DFT results

With rev-vdW-DF2, we obtain for the band of the Si-O stretch of OH bonded to Hf and Si (one mode per cell) at the reacting site after the step Hf-O-H* + ZnEt2 → Hf-O-ZnEt* + C2H6 (earlier: HfCl4 binds at O-H and loses Cl as HCl, then H2O replaces the grafted group's Cl with OH, releasing HCl (three times)) on (101)-oriented alpha-cristobalite SiO2 with 4.9 Q3 Si-OH surface sites per nm² (supercell cross-section 1.6 nm²) (remark: such values missed their lab check in r2SCAN+rVV10; the product may have lower forms) a harmonic frequency of 820 cm⁻¹.